Formula, Symmetry, System, Theory, Remark, Result
wurtzite GaN, P63mc, "vacancy of Ga, charge -1, spin 1, about Cs symmetry, nucleus: Ga with 4 N at 1.86 to 1.97 Å, 3.87 Å from the atom with the most spin", HSE06, the isotropic part lacks core polarization, principal value of A(⁶⁹Ga) closest to zero -6.45 MHz; intermediate-magnitude principal value of the ⁶⁹Ga hyperfine tensor -6.93 MHz; ⁶⁹Ga principal hyperfine coupling constant (largest in magnitude) -7.10 MHz
amorphous Al₂O₃ film surface with an areal OH density of 7.2/nm², -, "Mo(CO)6 adsorbed on a full inhibitor layer of benzenethiol (bound by PhSH + OH* → C6H5S* + H2O; 2.7 per nm²), less one molecule per cell,, 1.11 nm² cell", transition-state theory on ωB97M-V//r2SCAN+rVV10, not checked against measurements; a better pose may have been missed; one patch of a glass that a learned potential made; the slab has a lower form; with estimated vibrations, "Arrhenius Ea for molecular desorption at 250 °C 0.67 eV; log10[k_des,mol (s⁻¹)] at 150 °C 9.5; log10[k_des,mol (s⁻¹)] at 250 °C 11.1; log10[k_des,mol (s⁻¹)] at 350 °C 12.1"
Mg substituting for one Cu atom at a depth of 3.6 Å in Cu(100), -, -, RPBE on rescaled rev-vdW-DF2 geometries, the same calculation in rev-vdW-DF2 missed its lab check on pure metals, Mg_Cu defect formation energy with chemical potentials from solid Mg and solid Cu -0.14 eV; ΔE_seg (this site minus the equivalent site at 5.4 Å depth) -0.01 eV
"one Ga interstitial in hydrogenated amorphous silicon carbide, a-SiC:H, at 42% H", -, "charge 0, mean over cells", r2SCAN+rVV10 on r2SCAN geometries, not checked against measurements; the glass is a bond-switching model; charge or spin leaves the guest in some cells, "migration energy barrier to a distance of 10 Å, referenced to the lowest site 2.08 eV"